Simulation summary

compound & symmetry & functional & remark & energy of mixing from SrTiO3 and SrZrO3 in the P21/m structure [meV/atom] \\
\hline
monoclinic TiZrSr₂O₆ & Pm & AM05 & doubtful: it includes the strain energy of another functional's geometry & 7.178 \\